Simulation summary

AlNbO4 (space group Pbcn), at 300 K; r²SCAN; frequency below which heat is carried (50%) 116 cm-1; frequency below which heat is carried (90%) 320 cm-1
m-B<sub>12</sub>C<sub>2</sub>Mg, at T = 600 K; r²SCAN; frequency below which heat is carried (50%) 178 cm-1; frequency below which heat is carried (90%) 536 cm-1